Simulation summary

| formula | case | method | remark | ΔETS relative to the clean surface (gas-phase reference for both) [eV] |
|---|---|---|---|---|
| reaction Ir(MeCp)(chd)* → Ir(cyclo[CH2CHCHCHCHCH])(MeCp)* + H* on Ir(111) precovered with 3.7 NH per nm² | 1.61 nm² cell, chd: 1,3-cyclohexadiene | optB88-vdW//rev-vdW-DF2 | the same calculation in rev-vdW-DF2 missed its lab check on clean surfaces' barriers; the barrier may be too high, as the path starts above the reactants' lowest state; the layer rearranges into a higher form than its reference, and a lower one may exist; the search may have missed a lower arrangement of the layer; it binds differently on the clean surface | 1.11 |
| the reaction Ru(C6H6)(chd)* → Ru(cyclo[CCHCHCHCHCH])(chd)* + H* on Ru(0001) precovered with 2.5 CN per nm² | 1.59 nm² cell, chd: 1,3-cyclohexadiene | RPBE//rev-vdW-DF2 | the clean surface's cell may differ in width | -0.01 |
| decomposition of surface-bound H₂ to 2 surface-bound hydrogen atoms on Rh(111) already carrying 9.9 O per nm² | simulation cell of 1.01 nm² in the surface plane | r2SCAN+rVV10//rev-vdW-DF2 | the same calculation in rev-vdW-DF2 missed its lab check on clean surfaces' barriers; the layer rearranges into a higher form than its reference, and a lower one may exist; the search may have missed a lower arrangement of the layer; getting through the layer probably has a higher barrier; the slab's lower magnetic state isn't used; it binds differently on the clean surface | 0.79 |
| elementary step MoO₂Cl₂* + Si* ⟶ MoO₂Cl* + SiCl* on Si-precovered Mo(110) at 16.9 Si per nm² | simulation cell of 1.12 nm² in the surface plane | optB88-vdW//rev-vdW-DF2 | the same calculation in rev-vdW-DF2 missed its lab check on clean surfaces' barriers; the clean surface's value is doubtful | 3.69 |